cleavage of the Ga–O bond of [Ga(OH)3-OSi(OH)3]⁻ (a cluster model for gallium silicate) by HF2⁻ in water, extra explicit waters: 3, etchant: 1 M, path: new group binds to the metal first by ωB97M-V/C-PCM//B3LYP-D4 (remark: this method missed its lab check; continuum solvation is poor at so high a charge; includes the metal's uptake of water; the metal may hold too few waters; forms with a further bridge, which can be much lower, were left out) -> Gibbs energy of the product complex relative to the separated reactants (25 °C) 1.3 kJ/mol
OH⁻-mediated Si–N bond breaking in the Si(OH)3-NHSiF3 cluster model of silicon nitride in water, 3 extra explicit H2O, [etchant] = 1 M, associative pathway by ωB97M-V/SMD//B3LYP-D4 (remark: this method missed its lab check) -> Gibbs energy of the product complex relative to the separated reactants (25 °C) -39.7 kJ/mol
Si–O bond cleavage in SiF3-OSi(OH)3 (a cluster model of SiO2) by H2SO4 in aqueous solution, 3 more waters included explicitly, 1 mol dm⁻³ etchant with its components already associated, proceeds associatively by LC-ωPBE-D3(BJ)/SMD//B3LYP-D4 (remark: this method missed its lab check) -> Gibbs energy of the product complex relative to the separated reactants (25 °C) 38.3 kJ/mol
the aqueous cleavage of the Si-O bond of SiF3-OAs(OH)2 (a cluster model of arsenic-doped oxide) by water, 3 further explicit waters, in pure water, associative path by ωB97M-V/C-PCM//B3LYP-D4 (remark: this method missed its lab check) -> Gibbs energy of the product complex relative to the separated reactants (25 °C) 17.1 kJ/mol